Calculated properties

WMo2Te2S4 in P3m1 by HSE06 -> theoretical bandgap 0.00 eV
C₁₄H₃₂I₄P₂Se₂ in No. 2 by r²SCAN+rVV10 -> dE_g/dP -115 meV/GPa, theoretical band gap volume deformation potential 1.19 eV, theoretical volume deformation potential of the minimum direct band gap 1.13 eV, bulk modulus −V(∂P/∂V) 10.3 GPa
Ag₅ZnIn in No. 123 by r2SCAN -> dip position in the reflection spectrum 410 nm, reflectance at the dip minimum 57 %
Ni3Fe2V(PO4)6 in R3 by r²SCAN+U -> Ni 3d electron count per atom (filled states) 8.1, mean energy of the filled nickel 3d states measured from the Fermi level -2.55 eV, Fe 3d electron count per atom (filled states) 5.6, mean energy of the filled iron 3d states measured from the Fermi level -7.05 eV, V 3d electron count per atom (filled states) 2.9, mean energy of the filled vanadium 3d states measured from the Fermi level -4.94 eV
KHg2ZnF8 in P-1 by r2SCAN -> heat of formation -1.96 eV per atom
K₂TlNpO₆ in No. 225 by r²SCAN shifted to the HSE06 gap+SOC -> long-wavelength limit of the optical refractive index n_∞ 2.18, electronic contribution to the dielectric constant 4.77, n(589 nm) 2.31, direct optical absorption onset E_onset at 1 μm⁻¹ 2.74 eV, theoretical absorption onset relative to the band gap 0.48 eV, direct optical absorption onset E_onset at 10 μm⁻¹ 3.65 eV
C₁₀H₁₀N₈ in No. 14 by r²SCAN+rVV10 shifted to the HSE06 gap -> long-wavelength limit of the optical refractive index n_∞ 2.04, electronic contribution to the dielectric constant 4.18, n(589 nm) 2.72, long-wavelength Δn 0.596, birefringence (λ = 589 nm) 1.650, direct optical absorption onset E_onset at 1 μm⁻¹ 2.15 eV
AsSe₅ in No. 8 by r²SCAN+rVV10 -> imaginary part of the interband dielectric function at 0.5 eV 14, imaginary part of the interband dielectric function at 0.75 eV 15, imaginary part of the interband dielectric function at 1 eV 13, imaginary part of the interband dielectric function at 1.25 eV 8.6, imaginary part of the interband dielectric function at 1.5 eV 7.3, imaginary part of the interband dielectric function at 2 eV 14
Li₂ScIO₆ in No. 146 by r2SCAN -> conduction-band effective mass parallel to the ab plane 1.2 m_0, effective mass of electrons along the crystallographic c axis 0.98 m_0
hexagonal C40 titanium disilicide by r2SCAN -> CIELAB lightness 73, a* 4, yellowness (b*) 3, C*_ab 5
La₅Si₂Te in No. 140 by r2SCAN -> magnetization 0.13 T, electron spin polarisation at ε_F 3 %
Ag4HgGe2S7 in Cc by r2SCAN -> stiffness coefficient c11 79.7 GPa, stiffness coefficient c12 40.0 GPa, stiffness coefficient c13 48.1 GPa, stiffness coefficient c22 61.7 GPa, stiffness coefficient c23 39.7 GPa, stiffness coefficient c33 76.1 GPa